Computed values

| Formula | Space group | Case | Functional | Remark | Result |
|---|---|---|---|---|---|
| gas-phase protolysis Ru(C2H5)Cp(CO)2 + HBr → RuCpBr(CO)2 + C2H6 | - | - | PBE0-D3(BJ)//ωB97X-D3(BJ) | the same calculation in ωB97M-V missed its lab check on activation energies | transition-state enthalpy at 298 K (relative to the separated reactants, singlet path, step 1 of 2) 55.0 kJ/mol |
| amorphous ternary oxide containing indium and zinc in a mole ratio of 1 to 5 | - | 78 O atoms, non-defective cell, melt-quench realization 6 | r²SCAN | not checked against measurements; a learned potential made the glass | mean initial-state O 1s binding-energy shift (of the 3 bonded to 2 In and 1 Zn, relative to the mean of all) -0.32 eV; mean initial-state O 1s binding-energy shift (of the 11 bonded to 2 In and 2 Zn, relative to the mean of all) 0.02 eV; mean initial-state O 1s binding-energy shift (of the 4 bonded to 1 In and 2 Zn, relative to the mean of all) -0.39 eV; mean initial-state O 1s binding-energy shift (of the 31 bonded to 1 In and 3 Zn, relative to the mean of all) 0.04 eV; mean initial-state O 1s binding-energy shift (of the 27 bonded to 4 Zn, relative to the mean of all) 0.05 eV |
| clean InP(110) | - | reaction InMe3 → InMe2* + Me* (dissociative adsorption), surface cell area 1.47 nm² | r2SCAN+rVV10 | - | length of the new In-P bond in the product 2.51 Å; length of the new C-In bond in the product 2.17 Å |
| monoclinic HfO₂ | P2₁/c, monoclinic | Nb(Hf)–Hᵢ, charge -1, C1 symmetry, local vibrational mode: the 3rd highest of 3 | r²SCAN | - | harmonic wavenumber 973 cm-1; harmonic wavenumber (¹⁸O in place of ¹⁶O at a nearby O) 968 cm-1 |
| Si(OH)₃-OSi(NH₂)₃ + OH⁻ reaction in water (Si–O cleavage, silicon oxynitride cluster model) | - | with 3 extra explicit water molecules and 1 M etchant, via an associative route | PBE0-D3(BJ)/SMD//B3LYP-D4 | this method missed its lab check | Gibbs energy of the reactant complex relative to the separated reactants (25 °C) -14.1 kJ/mol; Gibbs energy of the first transition state relative to the separated reactants (Si-O forms, 25 °C) 50.4 kJ/mol; Gibbs energy of the intermediate relative to the separated reactants (adduct, 25 °C) 17.7 kJ/mol; Gibbs energy of the second transition state relative to the separated reactants (Si-O breaks, 25 °C) 33.2 kJ/mol; Gibbs energy of the product complex relative to the separated reactants (25 °C) -11.9 kJ/mol |
| A-type La₂O₃ | - | Al(La)–Hᵢ, charge +1, C1 but nearly Cs symmetry, local vibrational mode: the 5th highest of 7, mainly a stretch of O-Al | r²SCAN | its lab check passed, but had no case like this | isotope shift of the harmonic wavenumber (¹⁸O in place of ¹⁶O at an O 1.80 Å from the defect's Al) -16.3 cm-1 |
| bare Al(111) | - | ordered monolayer of the alkyne C6H10 (R-C≡CH → RCC* + ½ H2, R = butyl), 4.15 molecules per nm², 2 per cell | optB88-vdW on rev-vdW-DF2 geometries | not checked against measurements; a thicker slab binds a little more weakly | reaction energy per molecule (from the uncoated surface and the gas, negative if favourable) -1.01 eV |
| dissociation CoCl* → Co* + Cl* on Co/Si-terminated CoSi₂(110) | - | - | optB88-vdW//rev-vdW-DF2 | this method puts whole depositions too far uphill | reaction energy (each species adsorbed separately) -0.54 eV |
| H/GaN(0001) | - | neutral As atom on N's site, fractional H surface coverage 0.75, slab supercell with 1.05 nm² surface area per side | r2SCAN+rVV10 | - | Bader charge of the As atom (in the second atomic layer) -0.86 e; Bader charge of the As atom (in the sixth atomic layer) -1.02 e |
| SiGe oxide etching by OH⁻(aq) (cluster Ge(OH)₂F-OSiH₃, Ge-O bond broken) | - | with 3 extra explicit water molecules and 1 M etchant, via an associative route | r2SCAN-D4/SMD//B3LYP-D4 | this method missed its lab check | Gibbs energy of the first intermediate relative to the separated reactants (adduct, 25 °C) -15.7 kJ/mol; Gibbs energy of the second transition state relative to the separated reactants (H transfer, 25 °C) -12.5 kJ/mol; Gibbs energy of the second intermediate relative to the separated reactants (adduct, 25 °C) -13.0 kJ/mol; Gibbs energy of the third intermediate relative to the separated reactants (adduct, 25 °C) -67.1 kJ/mol; Gibbs energy of the fourth transition state relative to the separated reactants (Ge-O breaks, 25 °C) -21.8 kJ/mol |
| Si-rich a-SiN:H with 13 at.% H (Si₅₂N₅₆H₁₆ model) | - | reaction Si-H + NH3 → Si-NH2 + H2 of one molecule with one Si-H bond, avg. over 3 typical bond sites | rev-vdW-DF2 on r2SCAN+rVV10 geometries | the same calculation in r2SCAN+rVV10 missed its lab check on reaction energies; the glass is a bond-switching model | reaction energy (from the free gas and the empty glass, with the by-product removed to the gas, negative if favourable) -0.33 eV |
| thermal (non-plasma) ABC-type ALD of Ni on Ni(111) with A = Ni(CH2CHCH2)Cp, B = O₃, C = H₂ | - | doses: 10 Pa for 2 s then 100 Pa for 10 s then 100 Pa for 10 s, with 5 s purges | a mean-field microkinetic model on rev-vdW-DF2 (worse than guessing on published processes) | this model missed its lab check; may miss an oxide, with no Hubbard U; the model has no sink for the precursor's carbon, so any that stays limits growth; self-limited growth, with solid C favoured | net Ni growth per cycle (100 °C) 1.5 atoms/nm²; net Ni growth per cycle (200 °C) 1.8 atoms/nm² |
| Mo(110) (clean surface) | - | N atom (in C3H11AlN; bonded to 3 C and Al) of reacted AlH3(NMe3) (split into C3H11AlN (on Mo) and H (on Mo)), adsorbed at an areal density of 0.89/nm² | RPBE ΔSCF on r2SCAN+rVV10 geometries | its lab check passed, but had no case like this; other products may be lower; the hole is probably overscreened in this small cell | core-level N 1s binding energy (from the Fermi level, calibrated to one measured line) 402.11 eV |
| gas-phase reaction Mo(MeCp)(CO)(NO) + SiH3NHSiH3 → MoH(N(SiH3)2)(MeCp)(CO)(NO) | - | second reactant: a molecular model of an imide bridge; surface modeled: silicon nitride | PBE0-D3(BJ)//ωB97X-D3(BJ) | not checked against measurements; the path may end in a higher isomer of the product | reaction enthalpy at 298 K -90.4 kJ/mol |
| clean Si(100)-p(2×2) (buckled dimers) + 13.5 F/nm² | - | one impact of a neutral 25 eV He atom, normal incidence, impact parameters 0.72 Å to F (1.0 Å above the surface) and 1.81 Å to Si (0.2 Å below), slab at 0 K, depth measured from the topmost host atom, positive inward | r2SCAN molecular dynamics | one trajectory, not a mean | gain in potential energy (at 12.9 fs) 5.00 eV; gain in potential energy (at 15.1 fs) 6.48 eV; gain in potential energy (at 24 fs) 15.29 eV; gain in potential energy (at 25.1 fs) 14.05 eV; gain in potential energy (at 43.9 fs) 10.37 eV; gain in potential energy (at 58.9 fs) 10.92 eV |
| intermediate in the aqueous cleavage of the Si-Si bond of SiF3-SiH2BH3⁻ (a cluster model of boron-doped silicon) by water | - | 3 further explicit waters, in pure water, associative path; at this point: adduct | B3LYP-D4/C-PCM | - | Si-Si distance (bond to the leaving group) 2.347 Å; Si-O distance (new bond) 1.712 Å; angle between the new bond and the bond to the leaving group 124 degrees |
| amorphous ternary oxide containing gallium and zinc in a mole ratio of 5 to 1 | - | O atom (bonded to 2 Ga; 3.06 Å from the defect) at interstitial H (charge -1; as H on metal; nearest metals Ga at 1.7 Å, Ga at 1.8 Å, Ga at 2.8 Å, Ga at 3.0 Å and Ga at 3.6 Å) | r²SCAN | such values missed their lab check; a learned potential made the glass; usually not the lowest form at this charge; includes a lasting rearrangement of the glass; the sign means little, as η is near 1 | quadrupole coupling C_Q of ¹⁷O -4.48 MHz; field-gradient asymmetry η 0.93 |
| Ga-site-doped InGaZnO₄ (R3m, W/(W + Ga) = 4 at.%, N_W = 4.9×10²⁰ cm⁻³) | - | layered crystal, Ga and Zn never sharing a layer, neutral dopant supercell, cell not relaxed after doping (undoped r2SCAN lattice), 3m site, no spin-orbit | TASK on r2SCAN geometries | not checked against measurements; another form is close in energy, and other methods may prefer it | shift of the valence band edge on doping (aligned at the host's cores) -0.021 eV; spectral weight kept by the valence band edge 96 %; share of the valence band edge on W 0.1 %; spin splitting of the valence band edge (minority minus majority) 0.004 eV; shift of the conduction band edge on doping (aligned at the host's cores) -0.015 eV; spectral weight kept by the conduction band edge 99 % |
| amorphous ternary oxide containing indium and zinc in a mole ratio of 1 to 2 | - | O atom (bonded to 1 In and 3 Zn at 1.91 to 2.35 Å), non-defective cell, melt-quench realization 4 | HSE06 on r2SCAN geometries | such values missed their lab check; a learned potential made the glass | quadrupole coupling C_Q of ¹⁷O 5.07 MHz |
| wurtzite GaN | P63mc | As on N's site next to Mn on Ga's site, charge 0, spin 2, about C3v symmetry, nucleus: Ga with 3 N at 1.93 to 1.94 Å and 1 As at 2.30 Å, 3.86 Å from the atom with the most spin, mean of 3 alike | HSE06 | the isotropic part lacks core polarization | principal ⁶⁹Ga hyperfine value (smallest in size) 8.63 MHz; principal ⁶⁹Ga hyperfine value (middle in size) 8.91 MHz; principal ⁶⁹Ga hyperfine value (largest in size) 11.2 MHz |
| reactant complex of the gas-phase oxidative addition MoCp2 + N2H4 → Mo(NH2)2Cp2 | - | spin triplet | ωB97M-V//ωB97X-D3(BJ) | not checked against measurements | enthalpy at 298 K relative to the separated reactants -15.6 kJ/mol |
| interstitial lanthanum impurity in amorphous hydrogenated silicon-rich nitride (SiN:H, 13% H) | - | averaged over the lowest-energy site in each cell | r²SCAN | not checked against measurements; the glass is a bond-switching model | transition level above valence band (+3/+1) 0.22 eV |
| ligand-exchange equilibrium [RuO(OH)₄] + C₂H₅NO₂ ⇌ [RuO₃(C₂H₅NO₂)(H₂O)] + H₂O in water | - | ligand, in any protonation state: glycinate | PBE0-D3(BJ)/SMD//B3LYP-D4 with 12 explicit outer waters | not checked against measurements, and ωB97M-V/SMD's mean absolute error on binding constants is 2.5 log units; a structure keeps a stray imaginary mode | log10 of the equilibrium constant at 25 °C 5.5 |
| In-Ga-Zn oxide (amorphous, 4:1:1 metal atomic ratio) | - | O atom (neighbours Zn at 1.93 Å (which has 4 O), In at 2.11 Å (6 O), In at 2.15 Å (5 O), In at 2.53 Å (4 O); 3.1 Å from the defect) at an O vacancy (charge 0; the missing O was bonded to 4 In; nearest metals In at 1.8 Å, In at 2.1 Å, In at 2.2 Å, In at 2.8 Å and In at 3.5 Å) | r²SCAN | such values missed their lab check; a learned potential made the glass; includes a lasting rearrangement of the glass | quadrupole coupling C_Q of ¹⁷O 3.08 MHz; field-gradient asymmetry η 0.58 |
| Al(N(CH3)2)2(acac) adsorbed on Al/Cu-terminated θ-CuAl2(101) | - | acac: acetylacetonate | detailed balance with unit sticking on r2SCAN+rVV10//rev-vdW-DF2 | the same calculation in rev-vdW-DF2 missed its lab check on binding energies | log10 of the desorption rate constant in s⁻¹ (200 °C) -6.1; log10 of the desorption rate constant in s⁻¹ (300 °C) -1.5; log10 of the desorption rate constant in s⁻¹ (400 °C) 1.6 |
| F dopant at the O site of amorphous In-Ga-O with cation ratio In:Ga = 2:1 | - | charge +1, F as fluoride, bonded to Ga (1.98 Å), Ga (2.17 Å), In (2.33 Å) | r²SCAN | a learned potential made the glass | highest harmonic wavenumber of the defect's atoms, with the host held 358 cm-1; Bader charge of that F -0.80 e |
| O vacancy decorated with 2 H atoms near the amorphous HfO₂/amorphous SiO₂ interface | - | in the amorphous HfO₂, 2.0 Å away from interface 1 | HSE06 | one site in one model; a nearby site is lower; a lower state of another sort isn't counted; not checked against measurements | binding energy (positive if bound) relative to 2 free H atoms (charge +1 before and after) 4.09 eV |
| decomposition of chemisorbed or physisorbed CH₃CH(CH₃)CH₃ to surface-bound CH₃CH(CH₂)CH₃ and H on Al/Ru-terminated RuAl(110) | - | - | RPBE//rev-vdW-DF2 | - | energy of the transition state relative to the gas-phase reactant 1.00 eV |
| 3C-CSi | F4̄3m, cubic | Mg(Si), 3C polytype, charge -1, spin 1/2, about C3v symmetry, nucleus: Mg with 4 C at 2.06 to 2.20 Å, part of the defect, 2.2 Å from the atom with the most spin | PBEsol on HSE06 geometries | the isotropic part lacks core polarization | isotropic ²⁵Mg hyperfine coupling a 2.49 MHz; axial ²⁵Mg hyperfine coupling b (A∥ = a + 2b) -2.66 MHz |
| Mg-doped Ge (Fd-3m, 3.4×10²⁰ cm⁻³, 0.781 at.% substitutional Mg) | - | periodic dopants in charge state q = 0, undoped lattice parameters from r2SCAN, w/o SOC, CB edge taken as E_c(L) | TASK on r2SCAN geometries | not checked against measurements | Fermi level below the valence band edge (undoped host with as many holes in jellium) 0.360 eV |
| Ga-substituted Pbca ZrO₂ (antipolar orthorhombic), Ga/(all cations) = 12.5%, compensating O vacancy site fraction = 3.12% | - | in-plane lattice fixed to the polar phase's (111) plane at 0% biaxial strain, most stable orientation of this phase, one Zr₂₈Ga₄O₆₂ special quasirandom structure | r2SCAN+rVV10 | not checked against measurements; the polar phase is strongly distorted | energy relative to the polar Pca21 film 29.6 meV per formula unit |
| BN | P6₃mc, hexagonal | B4 structure, fully relaxed (pure) shear in the (0001)[11̄00] system | r²SCAN | - | strain energy (at 1.4% shear strain) 1.3 meV/atom; strain energy (at 3.5% shear strain) 7.9 meV/atom; strain energy (at 7% shear strain) 31.3 meV/atom; strain energy (at 10.5% shear strain) 69.8 meV/atom; strain energy (at 14% shear strain) 122.5 meV/atom; strain energy (at 17.5% shear strain) 188.2 meV/atom |